DFT results

Sn2AuIn in Fm-3m was studied in GGA-PBE, where its formation energy equals 0.05 eV per atom. ordered Ga₀.₇₅Al₀.₂₅As in No. 160 was studied in GGA-PBEsol, where its volume equals 22.7 Å³ per atom. Ga1 In5 P6 in No. 156 was studied in GGA-PBE, where its calculated band gap equals 0.55 eV. Cd4 S1 Se1 Te2 in No. 6 (+0.5% [010] uniaxial strain) was studied in GGA-PBE, where its energy relative to the unstrained cell equals 0.072 meV/atom and its uniaxial stress, positive in tension equals 0.199 GPa. O6 Pb2 Ti1 Zr1 in No. 123 was studied in GGA-PBEsol, where its calculated smallest direct gap equals 2.197 eV. Hf1 O6 Ti2 in No. 164 was studied in DFT-LDA, where its calculated smallest direct gap equals 1.688 eV. Within PBE+D3(BJ), ordered WS₁.₂₅Se₀.₇₅ in No. 6 (Pm ordered phase, 54% dissimilar pairs) is found to have an energy relative to the Pm order with 25% unlike pairs of -1.592 meV/atom. Within GGA-PBEsol, PbZnTe2 in R3m is found to have a volume of 35.5 Å³ per atom. Within MACE-MPA-0+D3(BJ) (machine-learned potential), YGa2AlO6 in R3 is found to have a lowest optical phonon at the zone centre (negative if imaginary) of 139.0 cm⁻¹. Within MEAM (force field), MnCoNi2 in Pmmm is found to have a shear modulus (Hill average) of 72.23 GPa and a Young's modulus (Hill average) of 191.4 GPa. Within LAK, MoReS4 in P-6m2 is found to have a density of states within about 0.2 eV of the Fermi level of 0.547 states/eV per atom. H2 O3 Sn2 in No. 148 was studied in r2SCAN+D3(BJ) (remark: doubtful: the cells may differ in a second way, such as a distortion that only some of them made, so their differences needn't come from the stated change), where its hole mass (harmonic mean over directions) equals 1.498 m_e. Within SCAN, an isolated sheet of Ge1 O2 Ti2 is found to have an electron affinity of 5.21 eV. Within GGA-PBE, Ge1 Pt2 in No. 194 is found to have a density of states within about 0.2 eV of the Fermi level of 0.519 states/eV per atom. Within SCAN, TiAs in F-43m is found to have a density of states within about 0.2 eV of the Fermi level of 0.892 states/eV per atom and a mean Fermi velocity of 3.084 10⁵ m/s. As1 Pd3 in No. 82 ((001)-plane biaxial strain: +2%) was studied in r2SCAN meta-GGA, where its volume equals 15.5 Å³ per atom.